DFT results

## amorphous InGaZnO4 of low density (5.24 g/cm³), O atom (bonded to 2 In and 2 Zn at 2.01 to 2.20 Å), defect-free, quenched sample 4
r²SCAN results
remark: such values missed their lab check; a learned potential made the glass
NQCC C_Q for ¹⁷O: 3.06 MHz
η (EFG): 0.46